Relaxed structures from a DFT study of interstitial H near the interface of amorphous Al2O3 on amorphous SiO2

They can include metastable forms and reference structures, such as a clean host or a free molecule. Learned potentials proposed many of the starting structures, and made any amorphous part.

A periodic cell (Al52HO148Si35, charge +1), relaxed in r2SCAN:
236
Lattice="11 0 0 0 11 0 0 0 24.3453" pbc="T T T"
Al 2.459 8.408 0.003
Al 5.43 0.974 0.13
Al 2.586 2.903 0.144
O 2.971 6.304 0.174
Si 7.226 7.356 0.177
O 4.267 8.66 0.311
O 1.143 1.945 0.405
Si 9.026 5.124 0.372
O 4.114 2.089 0.512
Al 6.121 4.717 0.516
O 2.474 10.266 0.605
Al 0.988 0.21 0.776
Al 10.637 2.818 0.876
O 7.785 4.308 1.108
O 6.189 6.46 1.115
Al 9.961 7.733 1.148
O 9.53 1.588 1.237
O 8.203 8.273 1.158
O 9.661 6.016 1.627
Al 3.962 9.95 1.59
O 1.971 7.972 1.667
O 5.231 0.174 1.752
O 2.753 3.69 1.798
Al 2.534 6.313 1.905
O 5.567 3.968 1.993
Al 4.268 2.866 2.175
O 0.099 3.631 2.398
O 10.636 8.505 2.514
O 0.732 10.886 2.542
Al 8.594 1.238 2.595
Al 7.528 9.068 2.717
Al 5.568 6.774 2.823
O 5.905 8.472 2.756
Al 1.354 9.187 2.824
O 7.586 10.806 2.797
Al 7.227 4.03 2.93
Al 10.355 5.126 3.005
O 3.843 6.468 3.13
O 3.139 9.874 3.144
O 7.169 2.212 3.172
Al 1.676 3.728 3.245
O 1.453 5.598 3.15
Al 6.01 0.79 3.296
O 4.474 1.93 3.666
O 8.835 4.337 3.669
O 6.429 5.51 3.807
Al 0.414 0.855 3.977
O 9.697 1.325 3.991
O 1.683 2.075 4.043
O 8.532 8.39 3.981
Al 10.3 7.972 4.246
O 10.237 6.239 4.334
O 2.988 4.104 4.484
O 1.011 8.587 4.477
Al 2.963 5.853 4.652
Al 3.849 10.305 4.67
O 5.565 10.733 4.717
Al 3.247 2.356 5.048
Al 9.382 2.346 5.4
O 10.732 3.453 5.447
Al 9.246 5.079 5.368
O 6.282 7.702 5.479
O 3.492 8.773 5.5
O 0.32 10.87 5.529
Al 6.35 5.839 5.565
O 3.055 0.541 5.658
Al 8.017 8.145 5.655
O 4.415 6.146 5.851
O 8.231 3.542 5.995
O 8.067 6.305 6.014
Al 1.828 8.361 5.978
O 1.935 6.614 6.084
O 9.89 8.339 6.15
O 7.943 9.927 6.176
Al 4.802 7.961 6.266
Al 6.385 10.748 6.33
Al 9.689 10.386 6.446
Al 1.655 0.179 6.658
O 9.477 1.198 6.713
O 3.514 2.998 6.74
O 5.926 4.479 6.741
O 6.407 1.414 6.806
O 10.33 5.499 6.778
Al 6.961 3.053 7.084
Al 10.96 3.933 7.103
O 5.43 9.398 7.213
Al 4.235 4.679 7.266
O 1.871 9.521 7.428
Al 9.796 6.921 7.639
O 1.229 1.5 7.715
O 1.543 4.293 7.69
Al 1.767 6.025 7.816
O 10.023 10.46 8.206
Al 10.45 1.301 8.344
H 5.513 1.368 8.271
Al 2.471 2.875 8.307
O 3.496 6.117 8.284
O 10.056 3.095 8.389
O 0.437 7.054 8.467
O 8.659 8.119 8.496
O 8.755 5.668 8.736
O 7.212 3.393 8.845
O 4.019 3.842 8.975
Al 5.714 9.226 8.956
O 5.327 1.544 9.22
Al 2.419 9.508 9.151
Al 8.742 9.738 9.192
Al 8.847 4 9.345
O 7.027 10.359 9.27
Al 7.756 6.904 9.4
O 6.134 7.609 9.48
O 4.159 9.64 9.581
Al 5.625 3.466 9.787
O 1.815 2.776 9.967
O 2.215 10.975 10.016
Al 3.653 5.37 10.142
O 10.739 1.044 10.168
O 1.727 5.486 10.167
Al 0.679 6.935 10.254
O 1.928 8.236 10.306
Al 6.557 0.887 10.364
O 5.514 5.168 10.423
O 8.218 1.324 10.645
O 9.271 9.934 10.811
Al 1.443 1.312 10.878
O 9.485 4.098 10.952
Si 9.502 0.481 11.137
O 7.75 6.704 11.123
O 3.981 6.904 11.132
O 10.258 7.318 11.099
Al 3.788 10.667 11.108
Al 5.837 6.777 11.236
O 5.916 2.568 11.261
Al 1.465 3.984 11.301
O 5.565 0.014 11.62
Si 2.895 7.976 11.701
O 3.237 4.163 11.751
O 2.955 0.982 12.034
Si 9.035 7.106 12.112
O 0.803 2.375 12.225
O 3.456 9.35 12.191
Si 9.056 4.339 12.495
O 7.459 4.156 12.626
O 0.757 4.934 12.584
O 9.926 0.714 12.67
O 1.853 7.28 12.685
Si 6.335 3.057 12.759
O 5.971 7.646 12.75
O 9.291 5.83 13.046
O 8.528 8.291 13.067
Si 5.934 0.25 13.26
Si 10.636 2.02 13.341
O 6.774 1.633 13.423
Si 3.56 4.006 13.364
O 9.664 3.263 13.506
O 5.152 3.842 13.529
Si 1.483 5.953 13.57
Si 3.102 1.081 13.668
Si 7.023 8.398 13.705
O 6.739 10.002 13.798
O 4.55 0.485 14.033
O 2.937 2.651 14.022
O 2.886 5.281 14.108
O 2.04 0.169 14.452
O 0.528 6.47 14.733
O 0.022 1.653 14.851
O 7.027 7.831 15.212
Si 0.982 0.601 15.605
Si 10.904 6.536 16.204
O 0.204 10.337 16.187
O 9.741 5.431 16.436
O 10.261 7.991 16.505
O 1.754 1.321 16.802
Si 6.844 7.895 16.812
O 1.117 6.279 17.225
O 5.362 7.349 17.166
Si 10.648 9.33 17.32
O 7.083 9.462 17.285
O 7.75 6.758 17.526
O 8.141 1.215 17.635
O 1.709 3.749 17.66
Si 8.781 5.54 17.746
O 3.183 8.362 17.914
O 8.126 4.044 17.963
Si 1.845 2.221 18.118
O 9.424 9.996 18.116
Si 7.945 10.614 18.094
Si 1.854 5.256 18.211
O 3.407 5.721 18.22
Si 4.205 7.143 18.242
O 0.692 8.968 18.486
Si 7.984 2.553 18.611
O 3.288 1.979 18.819
O 9.704 6.074 18.976
Si 2.193 8.996 19.015
O 0.735 1.734 19.226
O 6.51 2.305 19.273
O 2.6 10.509 19.316
O 7.252 10.771 19.564
O 1.109 5.27 19.661
O 4.75 7.265 19.787
Si 3.32 0.801 19.932
O 9.049 2.495 19.86
Si 6.327 0.961 20.18
Si 10.674 5.781 20.239
O 4.819 0.436 20.279
O 2.37 8.086 20.347
Si 0.803 1.416 20.833
Si 3.722 7.507 21.022
O 9.782 4.755 21.107
O 2.395 1.284 21.2
Si 9.585 3.188 21.236
O 0.035 0.097 21.349
O 0.004 6.934 21.289
O 0.052 2.607 21.619
O 6.673 1.317 21.691
O 3.456 6.182 21.902
O 4.364 8.624 22.007
O 9.922 8.997 22.228
O 8.54 2.93 22.447
Si 0.06 7.884 22.573
Si 10.161 10.539 22.608
O 8.767 0.321 22.804
Si 7.756 1.57 22.839
O 1.565 8.387 22.898
O 2.568 4.045 23.242
Si 3.521 5.334 23.271
Si 5.14 9.105 23.305
O 6.539 8.289 23.444
O 5.251 10.673 23.39
O 5.048 4.857 23.562
O 8.122 6.178 23.826
O 10.602 7.257 23.998
O 10.89 10.508 24.042
O 6.919 1.787 24.209
O 10.152 4.151 24.209

A periodic cell (Al52HO148Si35, charge +1), relaxed in HSE06:
236
Lattice="11 0 0 0 11 0 0 0 24.3453" pbc="T T T"
Al 5.389 1.05 0.062
Al 2.456 2.806 0.085
O 0.874 2.026 0.248
O 3.812 8.965 0.231
Si 6.997 7.482 0.274
Si 8.741 5.21 0.419
O 3.034 6.037 0.383
O 4.117 2.199 0.452
Al 5.846 4.867 0.617
O 2.211 10.761 0.752
Al 10.451 2.896 0.853
Al 0.484 0.448 1.016
O 7.506 4.42 1.167
O 5.943 6.593 1.191
Al 9.821 7.75 1.168
O 8.059 8.337 1.221
O 9.718 1.379 1.379
O 1.729 8.193 1.52
Al 3.693 10.215 1.552
O 5.135 0.234 1.69
O 9.436 6.059 1.657
O 2.504 3.411 1.779
Al 2.311 6.526 1.855
O 5.308 4.139 2.113
Al 4.116 2.899 2.153
O 10.802 3.592 2.431
O 10.479 8.481 2.579
Al 8.531 1.268 2.668
O 0.487 10.907 2.729
O 1.131 5.596 2.802
Al 7.439 9.081 2.815
O 7.511 10.835 2.823
Al 5.335 6.841 2.915
Al 1.194 9.25 2.876
O 7.052 2.288 2.969
Al 7.031 4.161 2.986
Al 10.209 5.181 3.004
O 5.838 8.48 2.982
Al 1.452 3.756 3.134
O 3.005 9.913 3.141
Al 5.919 0.861 3.205
O 3.57 6.618 3.201
O 4.352 1.978 3.648
O 8.631 4.439 3.73
O 6.24 5.652 3.92
Al 0.177 0.952 4.116
O 1.44 2.146 4.106
O 8.42 8.336 4.07
O 9.465 1.4 4.16
Al 10.216 7.929 4.292
O 2.713 4.136 4.357
O 10.216 6.189 4.448
O 0.967 8.539 4.489
Al 3.785 10.343 4.631
O 5.487 10.789 4.6
Al 2.987 5.805 4.724
Al 3.049 2.415 4.981
Al 9.142 5.058 5.427
O 2.957 0.584 5.592
O 3.536 8.864 5.595
O 0.225 10.87 5.559
Al 8.967 2.276 5.679
O 10.369 3.453 5.665
Al 6.126 5.99 5.732
Al 7.848 8.111 5.726
O 7.146 1.496 5.751
H 6.54 2.235 5.811
O 4.34 5.667 5.795
Al 1.87 8.362 5.95
O 7.928 6.337 5.966
Al 6.58 10.858 6.001
O 1.942 6.61 6.097
O 6.059 7.787 6.098
O 8.019 9.888 6.121
O 8.057 3.736 6.246
O 9.93 8.347 6.177
Al 9.718 10.345 6.514
Al 1.604 0.172 6.623
O 3.446 3.037 6.68
Al 4.73 8.636 6.843
O 9.465 1.108 6.899
O 10.066 5.531 7.039
O 5.624 10.112 7.216
Al 10.7 3.926 7.309
Al 4.262 4.607 7.301
O 5.993 4.957 7.291
O 1.729 9.527 7.364
Al 10.066 7.181 7.528
O 1.36 4.23 7.733
O 1.231 1.447 7.753
Al 7.462 4.224 7.771
Al 1.782 5.93 7.782
Al 2.415 2.85 8.281
O 3.433 5.872 8.349
O 10.135 10.3 8.268
Al 10.496 1.189 8.409
O 0.579 7.081 8.461
O 4.06 8.796 8.499
O 9.926 2.937 8.588
O 8.848 7.884 8.633
O 7.088 3.006 9.024
O 4.09 3.598 8.979
O 8.273 5.148 9.029
Al 2.481 9.409 9.02
Al 5.753 9.601 8.97
Al 8.914 9.562 9.299
O 7.361 10.37 9.277
Al 7.718 6.769 9.423
O 6.276 7.867 9.566
O 5.109 0.138 9.672
Al 8.767 3.362 9.921
Al 5.615 3.573 9.87
O 1.831 2.741 9.984
O 2.509 10.89 9.964
O 10.926 0.898 10.228
Al 3.616 5.351 10.16
O 1.697 5.471 10.244
Al 0.713 6.934 10.266
O 1.913 8.277 10.332
Al 6.711 0.713 10.387
O 5.529 5.247 10.39
O 8.436 1.451 10.614
Al 1.649 1.234 10.87
O 9.342 9.928 10.927
O 10.059 3.982 11.037
O 3.991 6.903 11.089
Al 4.102 10.854 11.091
Si 9.656 0.459 11.186
O 5.875 2.379 11.155
O 7.758 6.692 11.165
Al 5.836 6.963 11.183
O 10.293 7.241 11.156
Al 1.385 3.954 11.31
Si 2.958 8.027 11.636
O 3.302 4.154 11.668
O 3.741 9.359 11.873
O 5.974 10.935 11.865
O 3.166 1.015 12.049
O 7.809 3.805 11.986
Si 9.036 7.051 12.142
O 0.949 2.277 12.295
Si 9.35 4.257 12.48
Si 6.521 2.985 12.558
O 9.974 0.722 12.73
O 0.923 4.927 12.708
O 2.007 7.381 12.749
O 6 7.812 12.708
O 9.255 5.734 13.055
O 8.576 8.211 13.146
O 5.445 3.988 13.228
Si 3.806 4.08 13.229
Si 6.205 0.257 13.44
Si 10.771 1.97 13.405
O 6.958 1.721 13.467
O 9.793 3.226 13.604
Si 1.71 5.994 13.591
Si 3.348 1.152 13.684
Si 7.063 8.399 13.756
O 3.291 2.736 13.987
O 3.178 5.361 13.998
O 4.763 0.517 14.105
O 6.951 10.01 14.086
O 2.255 0.266 14.447
O 0.779 6.435 14.803
O 0.152 1.589 14.905
O 6.926 7.639 15.168
Si 1.162 0.553 15.61
O 0.433 10.213 16.068
Si 0.048 6.452 16.226
O 9.867 5.349 16.386
O 10.408 7.91 16.498
Si 6.872 7.752 16.774
O 1.864 1.244 16.857
O 7.184 9.329 17.124
Si 10.785 9.293 17.23
O 1.194 6.168 17.303
O 5.437 7.239 17.3
O 7.835 6.629 17.419
O 8.125 1.138 17.514
Si 8.857 5.418 17.666
O 1.75 3.64 17.806
O 8.17 3.931 17.858
O 9.518 10.007 17.898
Si 7.998 10.514 17.913
O 3.24 8.26 17.956
Si 1.944 2.103 18.201
Si 1.913 5.161 18.312
O 3.467 5.613 18.298
Si 4.248 7.045 18.344
Si 8.073 2.445 18.537
O 0.782 9.044 18.459
O 3.401 1.885 18.868
O 9.74 5.937 18.926
Si 2.262 8.943 19.04
O 0.869 1.525 19.292
O 6.705 2.169 19.389
O 2.788 10.403 19.415
O 7.268 10.573 19.354
O 9.248 2.411 19.674
O 1.142 5.239 19.742
O 4.716 7.175 19.902
Si 3.455 0.733 20.006
Si 6.503 0.746 20.162
Si 10.664 5.704 20.231
O 2.312 7.988 20.342
O 4.957 0.431 20.375
Si 0.931 1.31 20.912
Si 9.634 3.068 21.115
O 9.808 4.64 21.07
Si 3.648 7.466 21.101
O 2.525 1.237 21.262
O 10.843 6.899 21.271
O 7.083 0.706 21.641
O 0.079 2.498 21.578
O 0.264 10.986 21.556
O 3.346 6.205 22.034
O 4.265 8.68 21.968
O 8.486 2.79 22.212
O 9.829 9 22.258
Si 10.922 7.814 22.572
Si 10.3 10.447 22.739
Si 7.885 1.422 22.81
O 1.414 8.373 22.86
O 9.129 0.451 23.138
O 2.507 3.979 23.206
Si 4.851 9.25 23.322
O 4.997 10.823 23.3
Si 3.448 5.274 23.352
O 5.008 4.82 23.511
O 6.252 8.48 23.652
O 7.873 6.305 23.892
O 10.433 7.227 24.003
O 6.961 1.68 24.101
O 9.763 4.141 24.224
O 0.04 10.18 24.204
Al 1.882 9.135 24.319

A periodic cell (Al52HO148Si35, net moment 1 μB), relaxed in HSE06:
236
Lattice="11 0 0 0 11 0 0 0 24.3453" pbc="T T T"
Al 2.361 8.43 0.033
Al 5.351 1.008 0.123
Al 2.489 2.907 0.138
O 2.864 6.34 0.192
Si 7.113 7.423 0.259
O 4.162 8.721 0.344
O 1.027 1.961 0.366
Si 8.879 5.158 0.417
O 4.063 2.155 0.508
Al 5.981 4.823 0.595
O 2.349 10.304 0.593
Al 0.843 0.226 0.757
Al 10.5 2.813 0.855
O 9.443 1.53 1.205
O 7.631 4.362 1.151
O 6.048 6.551 1.178
Al 9.841 7.763 1.221
O 8.082 8.308 1.258
O 9.545 6.041 1.639
Al 3.813 10.036 1.589
O 5.133 0.2 1.735
O 1.849 8.006 1.682
O 2.625 3.691 1.763
Al 2.374 6.329 1.918
O 5.425 4.095 2.078
Al 4.156 2.94 2.181
O 10.91 3.56 2.399
O 0.606 10.873 2.51
Al 8.498 1.274 2.587
O 10.508 8.532 2.59
Al 7.409 9.101 2.838
O 7.48 10.846 2.799
O 1.19 5.546 2.949
Al 5.424 6.792 2.91
Al 1.243 9.2 2.86
Al 7.12 4.118 3.002
Al 10.309 5.157 2.994
O 5.804 8.472 2.953
O 7.075 2.276 3.118
Al 1.51 3.695 3.188
O 3.679 6.452 3.155
O 3.057 9.893 3.163
Al 5.918 0.862 3.27
O 4.395 1.977 3.632
O 8.749 4.395 3.688
Al 0.311 0.873 3.933
O 1.629 2.015 3.909
O 6.352 5.622 3.908
O 9.596 1.365 3.978
O 8.393 8.422 4.101
O 10.152 6.283 4.319
Al 10.189 8.01 4.332
O 2.772 4.078 4.411
O 0.962 8.582 4.505
Al 3.017 5.771 4.739
Al 3.84 10.32 4.669
O 5.533 10.854 4.721
Al 3.133 2.355 4.989
Al 9.125 5.198 5.348
Al 9.416 2.39 5.409
O 10.854 3.358 5.428
O 0.227 10.901 5.472
O 2.969 0.551 5.599
O 3.551 8.839 5.597
Al 6.203 5.958 5.732
O 4.386 5.765 5.79
Al 7.895 8.215 5.809
Al 1.87 8.352 5.95
O 8.354 3.64 6.048
O 7.977 6.386 5.995
O 1.97 6.608 6.06
O 6.108 7.769 6.118
O 7.939 10.041 6.146
O 9.826 8.357 6.193
Al 6.465 0.009 6.286
Al 9.661 10.446 6.458
Al 1.579 0.165 6.596
O 9.489 1.256 6.735
O 6.507 1.642 6.745
O 3.508 2.982 6.673
O 10.296 5.508 6.72
O 6.056 4.584 6.95
Al 4.732 8.536 6.85
Al 10.938 3.941 7.058
Al 7.101 3.196 7.163
Al 4.305 4.593 7.241
O 1.685 9.521 7.349
O 5.552 10.011 7.384
Al 9.838 6.931 7.642
O 1.248 1.467 7.703
O 1.518 4.255 7.675
Al 1.83 5.967 7.765
Al 2.501 2.851 8.246
O 9.995 10.506 8.212
H 5.667 1.367 8.347
O 3.511 5.926 8.275
Al 10.493 1.312 8.351
O 10.124 3.108 8.427
O 0.504 6.987 8.451
O 8.719 8.126 8.517
O 3.975 8.597 8.46
O 8.823 5.699 8.761
O 7.348 3.394 8.928
O 4.119 3.715 8.961
Al 2.469 9.321 8.984
Al 5.637 9.377 9.12
Al 8.793 9.727 9.243
O 5.533 1.536 9.296
Al 8.944 4.039 9.388
Al 7.801 6.934 9.428
O 7.133 10.343 9.448
O 6.231 7.733 9.601
Al 5.731 3.431 9.814
O 1.943 2.7 9.936
O 2.619 10.843 9.868
Al 3.726 5.307 10.058
O 10.962 0.906 10.155
O 1.783 5.416 10.197
Al 0.731 6.858 10.236
O 1.933 8.213 10.325
Al 6.763 0.877 10.435
O 5.582 5.154 10.386
O 8.449 1.28 10.667
Al 1.661 1.197 10.79
O 9.451 9.857 10.828
O 9.556 4.106 10.994
Si 9.709 0.395 11.14
O 7.819 6.63 11.148
O 4.017 6.83 11.086
O 10.33 7.251 11.112
Al 4.033 10.651 11.103
Al 5.876 6.78 11.207
O 6.134 2.58 11.315
Al 1.584 3.907 11.295
Si 2.954 7.915 11.649
O 5.742 0.068 11.726
O 3.348 4.077 11.745
O 3.058 0.861 12.022
O 3.645 9.261 12.048
Si 9.101 7.05 12.12
O 0.958 2.3 12.168
Si 9.174 4.317 12.543
O 0.893 4.87 12.598
O 10.118 0.637 12.675
O 1.982 7.263 12.735
O 6.015 7.623 12.742
Si 6.468 3.042 12.834
O 7.593 4.141 12.793
O 9.419 5.808 13.084
O 8.573 8.225 13.084
Si 10.804 1.974 13.296
Si 3.66 3.947 13.35
Si 6.065 0.242 13.353
O 6.878 1.632 13.549
O 9.827 3.206 13.48
O 5.245 3.804 13.558
Si 1.606 5.905 13.57
Si 3.205 1.011 13.658
Si 7.065 8.351 13.706
O 6.837 9.963 13.868
O 3.044 2.579 13.992
O 4.643 0.429 14.071
O 3 5.218 14.108
O 2.147 0.097 14.449
O 0.174 1.639 14.819
O 0.653 6.393 14.753
O 7.009 7.765 15.211
Si 1.089 0.568 15.582
Si 10.968 6.505 16.188
O 0.278 10.329 16.171
O 9.789 5.42 16.431
O 10.332 7.974 16.439
O 1.854 1.301 16.777
Si 6.843 7.848 16.806
O 5.379 7.295 17.222
O 1.134 6.265 17.265
Si 10.681 9.313 17.267
O 7.078 9.42 17.264
O 7.777 6.727 17.506
O 8.139 1.183 17.571
O 1.706 3.731 17.668
Si 8.814 5.519 17.728
O 8.161 4.017 17.924
O 3.182 8.303 17.915
O 9.43 9.971 18.023
Si 7.95 10.585 18.038
Si 1.873 2.199 18.093
Si 1.849 5.227 18.244
O 3.407 5.678 18.273
Si 4.206 7.099 18.28
O 0.692 8.958 18.462
Si 7.992 2.519 18.551
O 3.299 1.986 18.828
O 9.709 6.063 18.974
Si 2.192 8.975 18.99
O 0.75 1.678 19.164
O 6.512 2.279 19.198
O 2.621 10.491 19.23
O 7.268 10.759 19.51
O 1.083 5.236 19.682
O 9.046 2.434 19.803
O 4.716 7.252 19.83
Si 3.321 0.767 19.893
Si 6.325 0.941 20.113
O 4.824 0.393 20.204
Si 10.643 5.737 20.258
O 2.344 8.108 20.349
Si 0.792 1.386 20.773
O 9.703 4.697 21.053
Si 3.675 7.51 21.051
O 2.374 1.205 21.157
Si 9.576 3.124 21.182
O 10.95 0.118 21.286
O 10.965 6.827 21.374
O 0.082 2.621 21.52
O 6.631 1.32 21.623
O 3.38 6.19 21.919
O 4.316 8.617 22.039
O 9.913 8.973 22.111
O 8.578 2.802 22.404
Si 10.094 10.509 22.532
Si 10.994 7.865 22.596
O 8.656 0.203 22.732
Si 7.707 1.498 22.791
O 1.502 8.351 22.913
O 2.487 4.066 23.248
Si 3.421 5.364 23.303
Si 5.041 9.155 23.342
O 5.101 10.726 23.371
O 6.456 8.383 23.53
O 4.949 4.909 23.611
O 7.982 6.236 23.89
O 10.468 7.364 24.041
O 10.82 10.516 23.957
O 6.872 1.736 24.149
O 9.97 4.164 24.224

A periodic cell (Al52HO148Si35, net moment 1 μB), relaxed in HSE06:
236
Lattice="11 0 0 0 11 0 0 0 24.3453" pbc="T T T"
Al 2.368 8.41 0.049
Al 5.359 1.006 0.124
Al 2.483 2.899 0.139
O 2.872 6.335 0.222
Si 7.102 7.419 0.272
O 4.165 8.722 0.35
O 1.019 1.952 0.359
Si 8.862 5.15 0.426
O 4.066 2.155 0.501
Al 5.968 4.828 0.606
O 2.344 10.297 0.582
Al 0.836 0.213 0.743
Al 10.488 2.801 0.847
O 9.435 1.513 1.192
O 7.615 4.352 1.157
O 6.039 6.55 1.198
Al 9.831 7.753 1.236
O 8.074 8.304 1.268
O 9.523 6.032 1.648
Al 3.802 10.044 1.585
O 5.129 0.2 1.736
O 1.86 8.001 1.701
O 2.616 3.673 1.765
Al 2.373 6.323 1.952
O 5.409 4.098 2.087
Al 4.15 2.931 2.178
O 10.887 3.539 2.397
O 0.596 10.854 2.496
Al 8.483 1.267 2.573
O 10.51 8.518 2.602
Al 7.401 9.095 2.848
O 7.47 10.838 2.801
O 1.158 5.528 2.923
Al 5.416 6.782 2.939
Al 1.244 9.186 2.877
Al 7.104 4.108 3.01
Al 10.294 5.14 2.995
O 5.8 8.461 2.976
O 7.061 2.268 3.11
Al 1.491 3.691 3.182
O 3.671 6.437 3.212
O 3.049 9.896 3.158
Al 5.91 0.853 3.282
O 4.384 1.97 3.629
O 8.732 4.38 3.701
Al 0.293 0.862 3.909
O 1.612 2.003 3.892
O 6.339 5.602 3.933
O 9.584 1.364 3.962
O 8.394 8.419 4.104
O 10.142 6.268 4.321
Al 10.191 7.995 4.34
O 2.752 4.07 4.409
O 0.973 8.535 4.518
Al 3.838 10.304 4.666
O 5.526 10.85 4.734
Al 3.05 5.735 4.812
Al 3.109 2.333 4.964
Al 9.41 2.392 5.391
O 10.85 3.367 5.399
Al 9.119 5.194 5.356
O 0.209 10.881 5.44
O 2.951 0.533 5.58
O 3.547 8.813 5.569
Al 6.214 5.931 5.763
Al 7.879 8.208 5.804
O 4.406 5.684 5.872
O 7.981 6.387 6.008
Al 1.879 8.322 5.972
O 8.379 3.64 6.081
O 6.095 7.743 6.095
O 2.027 6.585 6.153
O 9.825 8.352 6.194
O 7.921 10.023 6.169
Al 6.444 0.005 6.322
Al 9.649 10.435 6.443
Al 1.558 0.143 6.566
O 3.464 2.954 6.646
O 9.497 1.248 6.713
O 6.552 1.637 6.725
O 10.29 5.514 6.726
Al 4.716 8.5 6.829
Al 10.936 3.948 7.027
O 6.127 4.573 6.997
Al 7.132 3.156 7.194
Al 4.385 4.448 7.288
O 1.666 9.52 7.331
O 5.517 9.969 7.372
Al 9.859 6.945 7.633
O 1.238 1.453 7.674
O 1.5 4.236 7.684
Al 1.878 5.925 7.866
Al 2.464 2.804 8.193
O 10.016 10.506 8.195
Al 10.491 1.308 8.321
O 10.126 3.1 8.391
O 3.553 5.672 8.415
O 3.896 8.49 8.392
O 0.516 6.988 8.463
O 8.765 8.122 8.539
O 8.804 5.691 8.784
O 4.421 3.356 8.861
O 7.383 3.352 8.985
Al 2.465 9.336 8.967
H 4.72 1.521 9.133
Al 5.626 9.408 9.104
Al 8.826 9.731 9.236
Al 9.009 4.039 9.386
Al 7.812 6.957 9.434
O 7.172 10.335 9.409
O 5.079 0.772 9.634
O 6.236 7.752 9.564
O 2.546 10.869 9.827
O 1.969 2.754 9.908
Al 5.846 3.67 9.859
O 10.938 0.975 10.139
Al 3.676 5.429 10.242
O 1.75 5.493 10.216
Al 0.702 6.934 10.251
O 1.903 8.272 10.341
Al 6.734 0.792 10.46
O 5.543 5.274 10.455
O 8.407 1.289 10.695
Al 1.672 1.23 10.753
O 9.477 9.89 10.821
O 9.752 4.146 10.95
Al 4.106 10.77 10.972
Si 9.703 0.434 11.131
O 4.009 6.974 11.144
O 6.067 2.528 11.186
O 7.799 6.713 11.168
Al 5.874 6.948 11.223
O 10.314 7.294 11.154
Al 1.53 3.947 11.275
O 3.339 4.179 11.681
Si 2.923 8.069 11.683
O 5.846 10.964 11.806
O 3.133 0.978 11.943
O 3.578 9.44 12.03
O 0.967 2.339 12.149
Si 9.082 7.095 12.153
O 7.637 4.085 12.484
Si 9.231 4.331 12.472
O 0.926 4.918 12.619
O 10.133 0.67 12.663
Si 6.489 3.025 12.698
O 1.983 7.355 12.767
O 6.021 7.763 12.767
O 9.373 5.811 13.076
O 8.584 8.262 13.141
Si 10.816 2.003 13.284
Si 3.706 4.015 13.287
Si 6.104 0.253 13.395
O 5.303 3.863 13.407
O 6.903 1.673 13.491
O 9.824 3.232 13.457
Si 3.248 1.076 13.581
Si 1.65 5.966 13.571
Si 7.081 8.418 13.773
O 3.093 2.654 13.925
O 6.881 10.023 14.031
O 4.67 0.51 14.071
O 3.078 5.295 14.053
O 2.16 0.177 14.352
O 0.188 1.681 14.81
O 0.704 6.394 14.78
O 7.011 7.753 15.243
Si 1.129 0.598 15.53
O 0.335 10.342 16.116
Si -0.001 6.516 16.205
O 9.809 5.44 16.436
O 10.372 7.992 16.424
O 1.91 1.31 16.728
Si 6.856 7.845 16.84
Si 10.718 9.347 17.225
O 1.145 6.263 17.299
O 5.402 7.268 17.257
O 7.084 9.418 17.29
O 8.137 1.199 17.547
O 7.809 6.74 17.535
O 1.697 3.716 17.665
Si 8.841 5.527 17.74
O 8.183 4.026 17.918
O 3.179 8.248 17.902
O 9.457 10.011 17.958
Si 7.969 10.601 18.025
Si 1.893 2.18 18.066
Si 1.858 5.204 18.261
O 3.422 5.637 18.284
Si 4.212 7.063 18.296
O 0.713 9.002 18.438
Si 8.006 2.527 18.538
O 3.314 1.985 18.816
O 9.739 6.053 18.99
Si 2.213 8.967 18.966
O 0.769 1.617 19.115
O 6.527 2.294 19.189
O 2.699 10.47 19.167
O 7.311 10.784 19.508
O 1.099 5.205 19.701
O 9.063 2.424 19.786
O 4.701 7.234 19.848
Si 3.35 0.751 19.864
Si 6.351 0.957 20.108
O 4.854 0.401 20.195
Si 10.659 5.709 20.279
O 2.337 8.123 20.345
Si 0.802 1.353 20.731
O 2.377 1.146 21.122
O 9.7 4.673 21.06
Si 3.657 7.515 21.063
Si 9.609 3.095 21.168
O 10.914 0.124 21.258
O 10.989 6.783 21.407
O 0.135 2.625 21.456
O 6.648 1.348 21.616
O 3.36 6.202 21.941
O 4.311 8.623 22.04
O 9.941 8.947 22.085
O 8.659 2.725 22.413
Si 10.085 10.485 22.509
Si 0.007 7.845 22.609
O 8.622 0.129 22.722
Si 7.726 1.462 22.792
O 1.514 8.326 22.927
O 2.481 4.068 23.258
Si 3.414 5.366 23.319
Si 5.039 9.155 23.345
O 5.107 10.726 23.369
O 6.449 8.374 23.535
O 4.945 4.913 23.614
O 7.967 6.23 23.9
O 10.822 10.518 23.926
O 6.888 1.716 24.146
O 10.461 7.37 24.055
O 9.954 4.16 24.228
